gallium(III) nitride (GaN), defect pair of scandium at the gallium position and lithium at the gallium position, net spin 1 μB at charge -1 and 0 μB at charge -2 | DD-r²SCAN (remark: such values missed their lab check) | relaxation energy (charge -1, from the geometry of charge -2): 0.63 eV | Huang Rhys factor (charge -1, from the geometry of charge -2): 15 | effective phonon energy (charge -1, along the -1/-2 configuration coordinate): 37 meV | relaxation energy (charge -2, from the geometry of charge -1): 0.81 eV | Huang Rhys factor (charge -2, from the geometry of charge -1): 17 | effective phonon energy (charge -2, along the -1/-2 configuration coordinate): 44 meV
C [Fd-3m], Pd on C's site, net spin 0 μB at charge +2 and 1 μB at charge +1 | HISS (remark: such values missed their lab check) | relaxation energy (charge +2, from the geometry of charge +1): 0.30 eV | Huang Rhys factor (charge +2, from the geometry of charge +1): 8.3 | effective phonon energy (charge +2, along the +2/+1 configuration coordinate): 36 meV | relaxation energy (charge +1, from the geometry of charge +2): 0.32 eV | Huang Rhys factor (charge +1, from the geometry of charge +2): 8.6 | effective phonon energy (charge +1, along the +2/+1 configuration coordinate): 37 meV
zinc-blende GaAs [F-43m], O on As's site, net spin 1 μB at charge 0 and 0 μB at charge -1 | DD-r²SCAN (remark: one charge is never the lowest (negative U); from an extrapolated curve; such values missed their lab check) | relaxation energy (charge 0, from the geometry of charge -1): 0.95 eV
gallium(III) antimonide (GaSb), chromium at the gallium position, net spin 3 μB at charge 0 and 4 μB at charge -1 | r2SCAN (remark: may be a broken-symmetry spin state; such values missed their lab check) | relaxation energy (charge 0, from the geometry of charge -1): 0.07 eV | Huang Rhys factor (charge 0, from the geometry of charge -1): 7.4 | effective phonon energy (charge 0, along the 0/-1 configuration coordinate): 8 meV | relaxation energy (charge -1, from the geometry of charge 0): 0.07 eV | Huang Rhys factor (charge -1, from the geometry of charge 0): 7.4 | effective phonon energy (charge -1, along the 0/-1 configuration coordinate): 8 meV